Task: estimate the r2SCAN+rVV10 result for Cs2NpPuSe4 [P2/m].
Answer: mh* along b 0.35 m_0, valence-band hole effective mass at an angle of 8° to the reciprocal axis a* 3.0 m_0 and hole effective mass at 8° from the c axis 14 m_0

Q: What does r2SCAN+rVV10 give for orthorhombic In1 Mn1 Te3 Y1 [Pnma]?
A: The mh* along b is 0.44 m_0, the effective mass of holes in the a direction is 0.88 m_0 and the hole effective mass along c is 1.0 m_0.

Q: What does r2SCAN+rVV10 give for orthorhombic Br1 Cl1 Ra1 [Pnma]?
A: The hole effective mass along c is 1.3 m_0, the mh* along b is 2.1 m_0 and the effective mass of holes in the a direction is 3.4 m_0.

Q: What does r2SCAN+rVV10 give for gibbsite Al(OH)3?
A: The mh* along b is 5.7 m_0 and the effective mass of holes in the a direction is 41 m_0.

Q: What does r2SCAN+U give for monoclinic Mn1 O4 Rb3 [C2]?
A: The mh* (⊥ ab plane) is 5.9 m_0, the effective mass of holes in the a direction is 16 m_0 and the mh* along b is 22 m_0.

Q: What does r2SCAN+rVV10 give for orthorhombic Pb2 Se3 Sr1 [Immm]?
A: The mh* along b is 0.18 m_0, the effective mass of holes in the a direction is 0.40 m_0 and the hole effective mass along c is 0.51 m_0.

Q: What does r2SCAN meta-GGA give for orthorhombic Nb1 O4 Sc1 [Pnc2]?
A: The hole effective mass along c is 2.5 m_0, the mh* along b is 10 m_0 and the effective mass of holes in the a direction is 21 m_0.

Q: What does r2SCAN+rVV10 give for C8H12Br2N5ORe [P-1]?
A: The valence-band hole effective mass at an angle of 15° to the reciprocal axis a* is 8.0 m_0 and the hole mass mh at 18 degrees from [011] is 21 m_0.

Task: estimate the r2SCAN+rVV10 result for rhombohedral Br6 Li1 Rb1 Sr2 [R3].
Answer: mh* (ab plane) 7.3 m_0 and hole effective mass along c 7.8 m_0

Task: estimate the r2SCAN meta-GGA result for orthorhombic Nb1 O8 Ru1 Sr4 [Cmmm].
Answer: hole effective mass along c 1.2 m_0 and effective mass of holes in the a direction 1.3 m_0

Q: What does r2SCAN+rVV10 give for orthorhombic C7H16N2O9 [P2_12_12]?
A: The hole effective mass along c is 1.6 m_0, the mh* along b is 19 m_0 and the effective mass of holes in the a direction is 42 m_0.

Q: What does r2SCAN+rVV10 give for monoclinic Cl6 Gd1 Rh1 [C2]?
A: The hole effective mass at 4° from the c axis is 1.8 m_0, the valence-band hole effective mass at an angle of 4° to the reciprocal axis a* is 2.5 m_0 and the mh* along b is 36 m_0.

Task: estimate the r2SCAN meta-GGA result for rhombohedral Br1 Cl4 N5 Sr10 [R-3m].
Answer: mh* (ab plane) 10 m_0

Q: What does r2SCAN meta-GGA give for benitoite-type KCdP3O9?
A: The mh* (ab plane) is 8.4 m_0 and the hole effective mass along c is 2.5 m_0.

Q: What does r2SCAN meta-GGA give for Gd11Y5O24 [C2]?
A: The mh* (12° from a) is 7.1 m_0, the valence-band hole effective mass at an angle of 12° to the reciprocal axis c* is 7.7 m_0 and the mh* along b is 9.8 m_0.

Task: estimate the r2SCAN+rVV10 result for trigonal Cl8 Ga2 In1 Tl1 [P-3].
Answer: mh* (ab plane) 12 m_0 and hole effective mass along c 1.2 m_0

Task: estimate the r2SCAN+U result for rhombohedral Co2 Cu1 Fe3 O24 P6 [R3].
Answer: mh* (ab plane) 3.3 m_0 and hole effective mass along c 6.0 m_0

Task: estimate the r2SCAN+rVV10 result for orthorhombic Br5 K2 Mg1 Rb1 [Immm].
Answer: mh* along b 0.59 m_0 and hole effective mass along c 25 m_0

Q: What does r2SCAN+U give for monoclinic Br1 Cs2 I5 U1 [Cm]?
A: The hole effective mass along c is 1.9 m_0, the mh* along b is 8.2 m_0 and the effective mass of holes normal to the (100) plane is 28 m_0.

Q: What does r2SCAN+rVV10 give for C17H18N2O [P21]?
A: The mh* along b is 5.5 m_0 and the hole effective mass at 6° from the c axis is 48 m_0.

Task: estimate the r2SCAN+rVV10 result for monoclinic Br4 Ca1 Li2 [C2/m].
Answer: valence-band hole effective mass at an angle of 3° to the reciprocal axis a* 0.74 m_0, mh* along b 2.0 m_0 and hole effective mass at 3° from the c axis 6.4 m_0

Task: estimate the r2SCAN+rVV10 result for IrF4 [P21/c].
Answer: mh* along b 7.9 m_0 and hole effective mass along c 10 m_0

Task: estimate the r2SCAN meta-GGA result for triclinic Ba2 F6 O2 [P-1].
Answer: effective hole mass at 26 degrees from the direction perpendicular to the a–c plane 2.6 m_0 and hole mass mh at 18 degrees from [1−1−1] 42 m_0

Q: What does r2SCAN meta-GGA give for Ba5NbN5 [Pbcm]?
A: The hole effective mass along c is 2.1 m_0, the effective mass of holes in the a direction is 4.2 m_0 and the mh* along b is 15 m_0.